Simulation summary

h-boron nitride (P6_3/mmc), O_{N}–H_{i} complex, at the measured lattice, charge 0, atom: N with 3 B at 1.42 to 1.49 Å, 2.3 Å from the defect by r2SCAN ΔSCF (remark: such values missed their lab check) => N 1s core-level shift relative to the perfect crystal -0.55 eV, N 1s initial-state CLS vs. defect-free bulk -0.54 eV, core-hole screening component of the nitrogen 1s XPS chemical shift vs. the defect-free crystal -0.01 eV
Si3N4 on the polar faces of GaN, N atom (bonded to 2 Si at 1.73 to 1.75 Å and 1 Ga at 1.94 Å; 0.0 Å from the defect's centre; 1.2 Å into the amorphous Si3N4 from the interface at the Ga face (0001) of GaN) at an N dangling bond (backed by two Si and one Ga) (charge -1; 1.2 Å into the amorphous Si3N4 from the interface at the Ga face (0001) of GaN) in a stack by r2SCAN ΔSCF on HSE06 geometries (remark: atoms' shifts narrowly missed their lab check; one small model of the interface) => N 1s core-level shift (CLS) referenced to the same atom in the defect-free cell -2.51 eV
wurtzite gallium nitride (P6_3mc), Sc_{Ga}–Sc_{Ga} complex, charge 0, atom: N with 4 Ga at 1.96 to 1.98 Å, 3.1 Å from the defect by r2SCAN ΔSCF (remark: such values missed their lab check) => N 1s core-level shift relative to the perfect crystal 0.10 eV, N 1s initial-state CLS vs. defect-free bulk 0.17 eV, core-hole screening component of the nitrogen 1s XPS chemical shift vs. the defect-free crystal -0.07 eV
clean Ge(100)-p(2×2) with buckled dimers, N atom (in C9H17N2Zr; bonded to 2 C and Zr) of the adsorbed product of the step ZrCp(NMe2)3 → Zr(C5H5)(NMe2)2* + NMe2*, θ = 0.78 nm⁻² by HSE06 ΔSCF on r2SCAN+rVV10 geometries (remark: not checked against measurements; the product may have lower forms) => N 1s core-level binding-energy shift relative to N bonded to 2 C and Zr in gaseous ZrCp(NMe2)3, averaged over 3 such atoms 0.49 eV
(101) surface of α-cristobalite SiO2 with a single-silanol density of 4.9 nm⁻², N atom (in C8H21HfN2O; bonded to 2 C and Hf; one of 2 alike) of the adsorbed product of the step O-Hf(NEt2)3* + H2O → O-Hf(NEt2)2(OH)* + HNEt2 (earlier: Hf(NEt2)4 binds at O-H and loses NEt2 as HNEt2), θ = 0.61 nm⁻² by HSE06 ΔSCF on r2SCAN+rVV10 geometries (remark: not checked against measurements; the product may have lower forms) => N 1s XPS chemical shift relative to N bonded to 2 C and Hf in gaseous TDEAH, Hf(NEt2)4 0.01 eV
ZB gallium arsenide, Be_{Ga}–N_{As} complex, charge -1, atom: N with 1 Be at 1.77 Å and 3 Ga at 2.06 to 2.07 Å, part of the defect by PBEsol ΔSCF on r2SCAN geometries (remark: such values missed their lab check; one k-point can split like atoms by about 0.3 eV) => N 1s core-level shift with respect to N_As in the 0 charge state -0.35 eV
hydroxylated m-ZrO2(001) at a bridging OH coverage of 7.5 nm⁻², N atom (in C8H26HfN4; bonded to H, 2 C and Hf; donating an H bond to O) of reacted Hf(NMe2)4 (turned into C8H26HfN4 (with H2 from the slab, on O)), θ = 0.93 nm⁻² by r2SCAN ΔSCF on r2SCAN+rVV10 geometries (remark: not checked against measurements; other products may be lower) => N 1s binding energy shift relative to N bonded to 2 C and one Hf in gas-phase TDMAH 1.58 eV, initial-state contribution to ΔCEBE(N 1s) w.r.t. N bonded to 2 C and Hf in an isolated Hf(NMe2)4 molecule 2.15 eV, screening component of ΔEB(N 1s) vs. N bound to 2 C and Hf in TDMAH vapor -0.57 eV
amorphous HfO2 with 6.7 OH groups/nm², N atom (bonded to 2 C and Si) of intact adsorbed SiH2(NMe2)2, θ = 0.84 nm⁻² by r2SCAN ΔSCF on r2SCAN+rVV10 geometries (remark: not checked against measurements; one small patch, and a learned potential made the glass) => core-level N 1s binding-energy shift (relative to N bonded to 2 C and Si in gaseous SiH2(NMe2)2) -0.62 eV, initial-state part of the N 1s shift (relative to N bonded to 2 C and Si in gaseous SiH2(NMe2)2) 0.35 eV, final-state (screening) part of the N 1s shift (relative to N bonded to 2 C and Si in gaseous SiH2(NMe2)2) -0.97 eV
pristine aluminum (111) substrate, N atom (in C6H14N; bonded to 2 C, and to Al of the surface) of the adsorbed product of the step SiH3(NiPr2) → SiH3* + NiPr2*, θ = 0.91 nm⁻² by r2SCAN ΔSCF on r2SCAN+rVV10 geometries (remark: not checked against measurements; the product may have lower forms) => vacuum-referenced N 1s BE shift (adsorbate-free substrate's work function added) from the gas-phase SiH3(NiPr2) value for N with bonds to 2 C and Si -2.54 eV, initial-state part of the N 1s shift (relative to N bonded to 2 C and Si in gaseous SiH3(NiPr2), after adding the adsorbate-free surface's work function) 0.04 eV, final-state (screening) part of the N 1s shift (relative to N bonded to 2 C and Si in gaseous SiH3(NiPr2), after adding the adsorbate-free surface's work function) -2.58 eV
(010) β-Ga2O3 hydroxylated to 5.8 bridging and 5.8 terminal OH/nm², N atom (in C11H25HfN3; bonded to H, 2 C and Hf) of reacted HfCp(NMe2)3 (turned into C11H25HfN3 (with H2 from the slab, on O)), θ = 0.73 nm⁻² by PBEsol ΔSCF on r2SCAN+rVV10 geometries (remark: not checked against measurements; other products may be lower) => core-level N 1s binding-energy shift relative to N bonded to 2 C and Hf in gaseous HfCp(NMe2)3, a mean over 3 such atoms 2.56 eV
Al2SiO5/GaN(0001) interface, N atom (bonded to 1 Ge at 1.81 Å and 3 Ga at 1.98 to 2.13 Å; bonded to the added Ge; 1.5 Å into the GaN from the interface at the Ga face (0001) of GaN) at a Ga dangling bond (backed by three N) with Ge in place of the Ga (charge +2; 1.3 Å into the GaN from the interface at the Ga face (0001) of GaN) in a stack by r2SCAN ΔSCF on HSE06 geometries (remark: atoms' shifts narrowly missed their lab check; one small model of the interface) => N 1s core-level shift (CLS) referenced to the same atom in the defect-free cell 1.98 eV
β-silicon nitride, C_{Si}–Ti_{Si} complex, charge -2, atom: N with 1 C at 1.41 Å, 1 Si at 1.69 Å and 1 Ti at 1.92 Å, 1.4 Å from the defect by HSE06 ΔSCF on r2SCAN geometries (remark: such values missed their lab check; the ground state's spin is unsure) => N 1s XPS chemical shift vs. the equivalent site in the defect-free crystal -1.47 eV, N 1s core-level shift with respect to the site-averaged pristine bulk value -1.37 eV
Si2N2O (Cmc21), C on N's site next to a vacancy of N, charge +2, atom: N with 4 Si at 1.79 to 2.04 Å, 4.5 Å from the defect by PBEsol ΔSCF on r2SCAN geometries (remark: such values missed their lab check) => N 1s core-level shift relative to the perfect crystal 2.15 eV
clean C54-TiSi2(001) slab, N atom (in C6H18HfN3; bonded to 2 C and Hf, and to Ti of the surface; one of 2 alike) of reacted HfCp(NMe2)3 (split into C6H18HfN3 (on Si and Ti) and C5H5 (on Ti)), θ = 0.64 nm⁻² by r2SCAN ΔSCF on r2SCAN+rVV10 geometries (remark: not checked against measurements; the thin slab distorts; the surface is metastable, as it has a lower form; other products may be lower) => core-level N 1s binding-energy shift (relative to N bonded to 2 C and Hf in gaseous HfCp(NMe2)3, a mean over 3 such atoms, after adding the adsorbate-free surface's work function) -0.73 eV, initial-state part of the N 1s shift (relative to N bonded to 2 C and Hf in gaseous HfCp(NMe2)3, a mean over 3 such atoms, after adding the adsorbate-free surface's work function) 1.28 eV, final-state (screening) part of the N 1s shift (relative to N bonded to 2 C and Hf in gaseous HfCp(NMe2)3, a mean over 3 such atoms, after adding the adsorbate-free surface's work function) -2.01 eV
SiO2 on the polar faces of GaN, N atom (bonded to 4 Ga at 1.88 to 1.98 Å; 2.8 Å from the defect's centre; 1.4 Å into the GaN from the interface at the Ga face (0001) of GaN) at an O vacancy with added F (charge +1; 1.0 Å into the amorphous SiO2 from the interface at the Ga face (0001) of GaN) in a stack by HSE06 ΔSCF (remark: atoms' shifts narrowly missed their lab check; one small model of the interface) => N 1s core-level shift (CLS) referenced to the same atom in the defect-free cell 1.17 eV
amorphous HfO2 between TaN(001) electrodes with 4.8 more O per nm², N atom (bonded to 5 Ta at 2.10 to 2.23 Å; 3.1 Å from the defect's centre; in the electrode's outer plane) at Si on Hf's site (3.0 Å into the amorphous HfO2 from the electrode's outer plane) in a stack by PBEsol ΔSCF on r2SCAN geometries (remark: atoms' shifts narrowly missed their lab check; one small model of the interface; the stack has a lower, rebuilt form; includes a wider rearrangement of the stack) => N 1s core-level shift (CLS) referenced to the same atom in the defect-free cell 0.01 eV, initial-state N 1s binding energy shift relative to the same atom in the defect-free structure 0.05 eV, final-state contribution to the N 1s core-level shift relative to the same atom without the defect -0.04 eV
bare anatase TiO2(101), N atom (bonded to 3 H, and to Ti of the surface) of intact adsorbed NH3, coverage 0.86 per nm² by r2SCAN ΔSCF on r2SCAN+rVV10 geometries (remark: not checked against measurements) => N 1s binding energy shift relative to N bonded to 3 H in gas-phase NH3 0.36 eV, initial-state contribution to the N 1s core-level shift relative to N bonded to 3 H in gas-phase NH3 2.30 eV, final-state term of ΔBE(N 1s) vs. gas-phase NH3 (reference N bonded to 3 H) -1.94 eV
clean Si(100)-p(2×2) with buckled dimers, N atom (bonded to 2 C and Zr; one of 2 alike) of intact adsorbed Zr(NEtMe)4, θ = 0.42 nm⁻² by r2SCAN ΔSCF on r2SCAN+rVV10 geometries (remark: not checked against measurements; partly dissociated, with a bond stretched by over 18%) => shift in nitrogen 1s binding energy from that of nitrogen bonded to 2 C and Zr in gaseous tetrakis(ethylmethylamino)zirconium 0.22 eV, initial-state part of the N 1s shift (relative to N bonded to 2 C and Zr in gaseous Zr(NEtMe)4) 1.76 eV, final-state (screening) part of the N 1s shift (relative to N bonded to 2 C and Zr in gaseous Zr(NEtMe)4) -1.54 eV
amorphous Ta2O5 with 4.7 OH groups/nm², N atom (bonded to 2 C, and to Ta of the surface) of intact adsorbed pyridine, θ = 0.79 nm⁻² by PBEsol ΔSCF on r2SCAN+rVV10 geometries (remark: not checked against measurements; one small patch, and a learned potential made the glass; the surface is metastable, as it has a lower form) => N 1s XPS binding-energy shift relative to N bonded to 2 C in gas-phase py -0.24 eV
(2×2) phase of fcc-site O on Ir(111) at 1/4 ML coverage, N atom (bonded to 2 H and C, and to Ir of the surface; donating 2 H bonds to O) of intact adsorbed MeNH2, θ = 0.98 nm⁻² by RPBE ΔSCF on r2SCAN+rVV10 geometries (remark: not checked against measurements) => core-level N 1s binding-energy shift (relative to N bonded to 2 H and C in gaseous MeNH2, after adding the adsorbate-free surface's work function) 0.32 eV
bare cubic TaN(100), distorted, N atom (bonded to 2 C and Hf, and to Ta of the surface; N-C 1.47 to 1.48 Å, N-Hf 2.13 Å, N-surface Ta 2.37 Å) of intact adsorbed Hf(NEtMe)4, coverage 0.65 per nm² by r2SCAN ΔSCF on r2SCAN+rVV10 geometries (remark: not checked against measurements; the thin slab distorts; the surface is metastable, as it has a lower form; the slab is probably too thin, so it may be 0.4 eV off; the hole is probably overscreened in this small cell) => core-level N 1s binding-energy shift (relative to N bonded to 2 C and Hf in gaseous Hf(NEtMe)4, after adding the adsorbate-free surface's work function) 0.30 eV, final-state (screening) part of the N 1s shift (relative to N bonded to 2 C and Hf in gaseous Hf(NEtMe)4, after adding the adsorbate-free surface's work function) -1.89 eV
pristine molybdenum (110) substrate, N atom (in C4H11NSi; bonded to 2 C and Si, and to Mo of the surface) of reacted SiH3(NEt2) (split into C4H11NSi (on Mo) and 2 × H (on Mo)), θ = 0.89 nm⁻² by RPBE ΔSCF on r2SCAN+rVV10 geometries (remark: not checked against measurements; other products may be lower) => core-level N 1s binding-energy shift (relative to N bonded to 2 C and Si in gaseous SiH3(NEt2), after adding the adsorbate-free surface's work function) -0.45 eV
clean a-InGaZnO4 slab, N atom (bonded to 2 C and Zr) of intact adsorbed ZrCp(NMe2)3, θ = 0.86 nm⁻² by HSE06 ΔSCF on r2SCAN+rVV10 geometries (remark: not checked against measurements; one small patch, and a learned potential made the glass; at best metastable, as a reacted form is lower) => N 1s core-level binding-energy shift relative to N bonded to 2 C and Zr in gaseous ZrCp(NMe2)3, averaged over 3 such atoms 0.54 eV
TiN(001)/a-SiO2/TiN(001) stack with 1.7 extra O atoms per nm², N atom (bonded to 4 Ti at 1.95 to 2.08 Å; 2.2 Å from the defect's centre; in the electrode's outer plane) at a Ti vacancy (in the electrode's outer plane) in a stack by r2SCAN ΔSCF (remark: atoms' shifts narrowly missed their lab check; one small model of the interface) => N 1s core-level shift (CLS) referenced to the same atom in the defect-free cell -0.68 eV
zincblende gallium phosphide (F-43m), N_{P}–Va_{Ga} complex, charge -3, atom: N with 3 Ga at 1.91 Å, part of the defect by HSE06 ΔSCF on r2SCAN geometries (remark: such values missed their lab check; one k-point can split like atoms by about 0.3 eV) => N 1s core-level shift with respect to N_P in the 0 charge state -2.19 eV
clean Si-Co-Si trilayer-terminated CoSi2(111), N atom (bonded to 2 C and Zr, and to Si of the surface; one of 3 alike) of intact adsorbed ZrCp(NMe2)3, θ = 0.91 nm⁻² by PBEsol ΔSCF on r2SCAN+rVV10 geometries (remark: not checked against measurements; partly dissociated, with a bond stretched by over 18%) => core-level N 1s binding-energy shift (relative to N bonded to 2 C and Zr in gaseous ZrCp(NMe2)3, a mean over 3 such atoms, after adding the adsorbate-free surface's work function) 1.24 eV
bare MgO(100), N atom (bonded to 2 C and Hf, and to Mg of the surface; one of 3 alike) of intact adsorbed Hf(NEtMe)4, coverage 0.71 per nm² by PBEsol ΔSCF on r2SCAN+rVV10 geometries (remark: not checked against measurements) => N 1s CLS (reference: N bound to 2 C and 1 Hf in gas-phase TEMAHf) -0.47 eV
clean TiN(100), N atom (in C12H29N3Ta; bonded to 2 C and Ta) of the adsorbed product of the step Ta(NtBu)(NEt2)3 → Ta(NtBu)(NEt2)2* + NEt2*, θ = 0.86 nm⁻² by RPBE ΔSCF on r2SCAN+rVV10 geometries (remark: not checked against measurements; the product may have lower forms; the hole is probably overscreened in this small cell) => core-level N 1s binding-energy shift (relative to N bonded to 2 C and Ta in gaseous Ta(NtBu)(NEt2)3, after adding the adsorbate-free surface's work function) -0.99 eV
bare Ta(110), N atom (bonded to 5 Ta of the surface) of reacted NO (split into N (on Ta) and O (on Ta)), coverage 0.81 per nm² by RPBE ΔSCF on r2SCAN+rVV10 geometries (remark: not checked against measurements; other products may be lower) => N 1s BE shift from N with 3 bonded H neighbors in NH3 vapor (WF of the adsorbate-free surface added) -3.66 eV
hydroxylated bixbyite In2O3(111), with 3.4 bridging OH per nm², N atom (in H3N2; bonded to 2 H and N, and to In of the surface) of the adsorbed product of the step OH* + N2H4 → NHNH2* + H2O, coverage 0.56 per nm² by r2SCAN ΔSCF on r2SCAN+rVV10 geometries (remark: not checked against measurements; the product may have lower forms) => N 1s core-electron binding energy shift (ΔCEBE) relative to N bound to 2 H and N in an isolated N2H4 molecule -0.78 eV, N 1s BE shift due to initial-state effects (ref. N bound to 2 H and N in N2H4 vapour) 1.46 eV, final-state contribution to the N 1s core-level shift relative to N bonded to 2 H and N in gas-phase N2H4 -2.24 eV
commensurately strained Al0.25Ga0.75N on (0001) GaN, N atom (bonded to 1 H at 1.01 Å, 1 Al at 1.91 Å and 2 Ga at 1.97 Å; bonded to the added H; 1.3 Å into the Al0.25Ga0.75N from the interface at the N face (000-1) of GaN) at interstitial H (charge +1; 2.3 Å into the Al0.25Ga0.75N from the interface at the N face (000-1) of GaN) in a stack by HSE06 ΔSCF (remark: atoms' shifts narrowly missed their lab check; one small model of the interface; the alloy is an ordered stand-in) => N 1s core-level shift (CLS) referenced to the same atom in the defect-free cell 1.31 eV
NiSi(010) (clean surface, Pnma indexing, b = shortest axis), N atom (bonded to 2 C and Ta, and to Si of the surface) of intact adsorbed Ta(NtBu)(NEt2)3, θ = 0.44 nm⁻² by PBEsol ΔSCF on r2SCAN+rVV10 geometries (remark: not checked against measurements; the thin slab distorts; the surface is metastable, as it has a lower form) => core-level N 1s binding-energy shift (relative to N bonded to 2 C and Ta in gaseous Ta(NtBu)(NEt2)3, after adding the adsorbate-free surface's work function) 1.13 eV